Calculated properties

BEEF-vdW run on Zn6Ru [Fm-3m, #225], Cu_Zn center, site fraction 1/24 (remark: doubtful: it includes the strain energy of another functional's geometry) finished: substitution energy = -0.07 eV
HSE06 hybrid DFT run on GaZnTi6 [P4/mmm, #123] finished: density of states within about 0.4 eV of the Fermi level = 0.747 states/eV per atom
r²SCAN+SOC run on Al8Ga2V [P-1, #2], Zn_Ga center, site fraction 1/6 (remark: doubtful: it includes the strain energy of another functional's geometry) finished: substitution energy = -0.03 eV
HSE06 hybrid DFT run on Mn5Si3-type Ti5Si3, Ag_Si center, site fraction 1/12 finished: density of states within about 0.4 eV of the Fermi level = 0.450 states/eV per atom
DFT (PBEsol) run on SnLi2K2Te4 [Fmm2, #42], (110)-oriented surface, 17.3 Å thin film finished: mean distance to the nearest neighbour = 2.917 Å, distance between the film's outermost nuclei = 16.32 Å, shortest distance between two atoms = 2.691 Å
r2SCAN meta-GGA run on NaSmSe2 [R-3m] finished: density of states within about 0.2 eV of the Fermi level = 0.631 states/eV per atom, mean Fermi velocity = 1.025 10⁵ m/s, spin polarisation near the Fermi level = 99.94 %, largest spin moment on one atom = 5.016 μB
vdW-DF-cx run on Ga6RhSr2, (10-10) slab, ≈10-Å-thick layer, indices in the ordered crystal's lattice basis finished: density of states within about 0.2 eV of the Fermi level = 0.461 states/eV per atom
GAM run on Al2Mg2Se3Te2 [P-3m1, #164], 2D sheet, 1L nanosheet finished: hole mass (harmonic mean over directions) = 0.517 m_e